Simulation summary

- reaction Ni(CO)* → Ni* + CO* on Ni-terminated δ-Ni2Si(100) (axes b < a < c): rev-vdW-DF2 (remark: this method puts whole depositions too far uphill) reaction energy with each species adsorbed separately 0.04 eV
- monoclinic ZrO₂, As_O center, charge +2, spin 1/2, on the O site with 3 Zr at a mean 2.09 Å, about C1 symmetry, nucleus: O with 4 Zr at 2.05 to 2.34 Å, 2.57 Å from the atom with the most spin: r²SCAN on HSE06 geometries (remark: this charge is never the stable one; in a test radical the isotropic part was over 25% off the all-electron value) isotropic ¹⁷O hyperfine constant A_iso -14.9 MHz, axial component of the ¹⁷O hyperfine tensor, (A∥ − A_iso)/2 -3.89 MHz
- fluorinated wurtzite ZnO(101̄0) with 11.9 F/nm², etch step *ZnF2 + HF(g) → *ZnF2-F + H (on 1 O) (HF splitting its H-F bond), 1.34 nm² surface cell: ωB97M-V//r²SCAN+rVV10 (remark: not checked against measurements; an adsorbed atom ends beneath the surface; other bonds change too; the surface is metastable, as it has a lower form) ΔE of the same dissociation (separated reactants → most stable product found, not necessarily bonded as written) -1.13 eV
- freestanding (111)-oriented HfO₂ thin film 5 cation layers thick, cut from the ferroelectric orthorhombic Pca2_1 phase, polar direction c, N-for-O substitution on the positive side and F-for-O on the negative side, each at 1 per 45 Å²: r²SCAN+rVV10 (remark: not checked against measurements) average bond length of 2-fold coordinated O at the positive polar surface 2.01 Å, average Bader charge of 2-fold coordinated O on the positive polar surface -1.29 e, average bond length of 3-fold coordinated O at the positive polar surface 2.16 Å, average Bader charge of 3-fold coordinated O on the positive polar surface -1.34 e, average bond length of 4-fold coordinated O at the positive polar surface 2.15 Å, average Bader charge of 4-fold coordinated O on the positive polar surface -1.34 e
- α-cristobalite SiO2(101) with 4.9 single silanols per nm², reaction O-TaCl4* + SiH4 → O-TaHCl3* + SiH3Cl (ligand swap with a co-reactant; following O-H* + TaCl5 → O-TaCl4* + HCl; the grafted Ta is bonded to one O and one OH of the surface), 1.63 nm² cell: transition-state theory on rev-vdW-DF2//r²SCAN+rVV10 (remark: not checked against measurements) log10 of the reaction rate per free site in s⁻¹ from the gas at 1 Torr and 100 °C -7.5, log10 of the reaction rate per free site in s⁻¹ from the gas at 1 Torr and 200 °C -5.2, log10 of the reaction rate per free site in s⁻¹ from the gas at 1 Torr and 300 °C -3.7, log10 of the reaction rate per free site in s⁻¹ from the gas at 1 Torr and 400 °C -2.6, log₁₀ of the first-order rate constant for reaction from the adsorbed state, in s⁻¹, at 100 °C -1.6, log₁₀ of the first-order rate constant for reaction from the adsorbed state, in s⁻¹, at 200 °C 1.2
- HfZrO₄ (Pc), Nᵢ center, polar orthorhombic phase, Hf and Zr in alternate (001) planes, charge -3, on the O site with 2 Zr at 2.04 to 2.16 Å and 1 Hf at 2.13 Å, atom: N with 2 Hf at 2.07 to 2.14 Å, 2 Zr at 2.10 to 2.24 Å and 4 O at 2.32 to 2.53 Å, part of the defect: r²SCAN ΔSCF (remark: such values missed their lab check; metastable, as the same atoms form a lower defect) N 1s core-level shift with respect to N_O in the -1 charge state -0.60 eV, initial-state contribution to the N 1s core-level shift relative to substitutional N on the O site in charge state -1 -0.52 eV, N 1s XPS shift due to final-state effects (referenced to nitrogen substituting for oxygen in the -1 charge state) -0.08 eV
- gas-phase dissociation TaCl5(NMe3) → TaCl5 + NMe3: r²SCAN-D4//ωB97X-D3(BJ) (remark: not checked against measurements) dissociation energy at 0 K 0.98 eV
- uncovered (111) face of copper, Si atom (in ClSi; bonded to Cl, and to 3 Cu of the surface) of reacted SiCl2 (split into ClSi (on Cu) and Cl (on Cu)), areal coverage of 1.14 per square nanometer: r²SCAN on r²SCAN+rVV10 geometries (remark: other products may be lower) ground-state Bader charge of Si 1.01 e, q_Bader(Si) with the core hole (hole charge included) 0.24 e, extra electrons in the adsorbate's Bader volumes with the core hole relative to the ground state (overestimate of charge transfer) 1.56